Q: What does r2SCAN+rVV10 give for F-43m CdSe(110) on a P-4m2 AlInAs2(100) [zincblende (110)] substrate (remark: not checked against measurements)?
A: The valence band offset Ev(CdSe) − Ev(AlInAs2) is -0.74 eV and the conduction band offset Ec(CdSe) − Ec(AlInAs2) is -0.95 eV.

Q: What does r2SCAN+rVV10 with HSE06 band edges give for P4_2/mnm SnO2(100) on a P2_1 Te2O5(001) substrate?
A: The valence band offset Ev(SnO2) − Ev(Te2O5) is -0.08 eV and the conduction band offset Ec(SnO2) − Ec(Te2O5) is -0.56 eV.

Q: What does r2SCAN+rVV10 with dielectric-dependent hybrid r2SCAN band edges give for I-42d MgGeP2(100) on an I-42d MgSiAs2(100) substrate, coincidence cell 2 (remark: not checked against measurements)?
A: The valence band offset Ev(MgGeP2) − Ev(MgSiAs2) is -0.25 eV and the conduction band offset Ec(MgGeP2) − Ec(MgSiAs2) is 0.04 eV.

Q: What does r2SCAN+rVV10 with HSE06 band edges give for F-43m GaP(100) on an I-4 ZnAl2Se4(100) substrate?
A: The valence band offset Ev(GaP) − Ev(ZnAl2Se4) is 0.60 eV and the conduction band offset Ec(GaP) − Ec(ZnAl2Se4) is -0.42 eV.